Calculated properties

pair of neutral Li and Cs atoms in vacuum, state: lowest found, energy reference: free atoms / scalar-relativistic MP2 (remark: not checked against measurements) / interaction energy (0.8 Å apart) 100.9 eV / interaction energy (0.9 Å apart) 68.95 eV / interaction energy (1 Å apart) 48.74 eV / interaction energy (1.1 Å apart) 35.10 eV / interaction energy (1.2 Å apart) 25.43 eV / interaction energy (1.3 Å apart) 18.44 eV